PET-OMat-S (machine-learned potential) predicts that rhombohedral IrCo2Ag (R-3m, #166) has a shear modulus (Hill average) of 73.10 GPa, a Young's modulus (Hill average) of 191.9 GPa, an elastic constant C11 of 348.3 GPa, an elastic constant C12 of 129.5 GPa, an elastic constant C13 of 86.12 GPa and an elastic constant C33 of 263.1 GPa.
mBEEF predicts that a sheet of PtPd3Se8 (C2/m) (1 layer) has an ionization potential of 5.88 eV.
WC gives the (11-20) surface of MgHg3SeTe3 (R3m) (4.5 Å film) an electron affinity of 3.57 eV.
GGA-PBEsol predicts that an Al_Ga center in rhombohedral Mg2Pt3Ga2 (R-3m, #166) (1 in 14) has a substitution energy of -0.64 eV.
r²SCAN predicts that a Ga_As center in hexagonal Ba2Au2SnAs (P-6m2, #187) (1 in 4) has a lattice constant a of 4.677 Å, a lattice constant c of 9.480 Å, a mean distance from the doped site to its 3 nearest neighbours of 2.567 Å and a change in volume per atom of 0.160 %.
DFT-LDA gives the (001) face of cubic MgRh4Se8 (F-43m, #216) (10.4 Å film) a work function of 5.62 eV.
r²SCAN predicts that monoclinic Cs2KNaAu2As2 (Pm, #6) has a hole mass (harmonic mean over directions) of 1.418 m_e.
r²SCAN gives trigonal ordered InP0.75As0.25 (P3m1, #156) a volume of 26.4 Å³ per atom.
PET-OMat-S (machine-learned potential) predicts that hexagonal Zr3PtPd2Al3 (P-62m, #189) (remark: doubtful: it relaxed to a cell whose proportions differ from the given one's by over 8%) has an energy of formation of -0.86 eV per atom.
GGA-PBEsol gives the (010) face of monoclinic Sr2GeO4 (P21/m, #11) (14.6 Å film) a surface energy of 0.55 J/m².
HISS predicts that monoclinic KGaSe2 (C2/c, #15) has a computed smallest direct gap of 3.765 eV and a hole mass (harmonic mean over directions) of 1.083 m_e.
HSEsol predicts that a V_Ca⁰ center in orthorhombic Sr2CaMoN4 (Pmn21, #31) (32-atom cell) has a computed widest gap near the Fermi level of 2.384 eV, a computed gap between filled and empty levels of 0.097 eV, a net spin moment of the cell of 2 μB and a largest spin moment on one atom of 0.408 μB.
optB88-vdW predicts that an Al_Pb center in monoclinic Sr2CaPbSe4 (P2/m, #10) (1 in 4) has a net spin moment of the cell of 0.997 μB and a largest spin moment on one atom of 0.209 μB.
optB88-vdW gives a V_O⁰ center (site 1 of 2) in rhombohedral CdIn2SnO6 (R3, #146) (30-atom cell) a computed widest gap near the Fermi level of 0.399 eV and a computed gap between filled and empty levels of 0.399 eV.
BEEF-vdW predicts that Ba3SrCa2Mg2 (Immm) has a density of states within about 0.4 eV of the Fermi level of 1.244 states/eV per atom.
HSE predicts that the (11-20) face of trigonal V3WAl2C2 (P3m1, #156) (7.3 Å film) (remark: doubtful: it includes the strain energy of another functional's geometry) has a surface energy of 2.93 J/m².